formula, space group, theory, lowest photon energy with direct absorption coefficient α_dir ≥ 1 μm⁻¹ [eV], calculated energy difference ΔE (absorption onset minus band gap) [eV], lowest photon energy with direct absorption coefficient α_dir ≥ 10 μm⁻¹ [eV], direct absorption coefficient at 589 nm [per μm], ideal solar conversion efficiency of a 0.5 micron thick PV cell without phonon-assisted absorption [%]
TlPaSiO5, C2/c, r²SCAN shifted to the HSE06 gap, 4.22, 0.21, 5.24, 0.00, 0.0